We ran HSE06 on Ta3NbO8F4 (space group Pmm2) and found that its energy of mixing from TaO2F and NbO2F in the Imma structure is -0.792 meV/atom.